First-principles data

When tetragonal BeAu$_2$ in I4/mmm is calculated with r2SCAN, the net spin moment is 0.00 μB per atom. When the (110) surface plane of monoclinic Mo$_4$BiLu$_7$O$_{24}$ in C2 is calculated with r²SCAN+U, the γ$_{surf}$ is 1.07 J/m². We ran r2SCAN on the (001) surface plane of tetragonal Ga$_2$Zn$_4$VNb in P4/mmm and found that its γ$_{surf}$ is 1.78 J/m². We ran r²SCAN+rVV10 on the (201) surface plane of orthorhombic SnBa$_3$S in Pnma (remark: may be polar) and found that its γ$_{surf}$ is 0.60 J/m².